{"compound": "hafnium silicide Hf5Si3", "space_group": "P6_3/mcm", "system": "compare: mixture", "method": "PBEsol against the same mixture", "PBEsol energy relative to the mixture of competing phases [meV/atom]": 34}
{"compound": "cobalt aluminum oxide CoAlO3", "space_group": "R32", "method": "r²SCAN+U", "energy relative to the most stable decomposition products [meV/atom]": 37}
{"compound": "Ba2 In1 N1 O2", "space_group": "Cmc2_1", "method": "r²SCAN+rVV10", "formation enthalpy [eV per atom]": -1.9}
{"compound": "calcium tantalum boride CaTa2B6", "space_group": "P6/mmm", "method": "PBE", "cell volume per atom [Å^3/atom]": 10}
{"compound": "CsTaF6", "space_group": "R-3", "method": "an optimally tuned hybrid (PBE-based, with a spin-orbit correction)", "calculated optimally tuned hybrid-functional separation between the lowest direct gap and the fundamental gap [eV]": 0.10}
{"compound": "calcium manganese antimonide Ca2MnSb2", "space_group": "Ibam", "method": "r2SCAN", "density ρ [g cm⁻³]": 4.36, "crystal binding energy relative to isolated atoms [eV per atom]": 3.47}
{"compound": "K1 O5 P1 Tc1", "space_group": "C2/m", "method": "r2SCAN", "net magnetization [μB per atom]": 0.0}
{"compound": "ordered K0.5Li0.5N3", "space_group": "I4/mcm", "method": "PBEsol", "density ρ [g cm⁻³]": 1.77}